Computed values

Formula, Case, Functional, Remark, Step dipole moment per period (positive if it lowers the work function) [D]
cobalt disilicide (CoSi2), "densely packed, square-faceted A step on the (111) facet, cubic fluorite, unreconstructed, terrace termination: full Si-Co-Si layer, step height: one layer, vicinal plane: (113), terrace width: 5.4 Å, edge: lowest in PBEsol energy at midpoint μ, least coordinated edge atom: Si (CN 5), Si excess over bulk and terraces: 1 per period", r2SCAN+rVV10 on rescaled PBEsol geometries, such dipoles came out smaller than the few measured ones, 0.294